{"compound": "TiNBr", "space_group": "R-3m", "system": "+1.5% biaxial strain in the (0001) plane", "method": "r2SCAN+D3(BJ)", "electron effective mass m* [mₑ]": 1.31}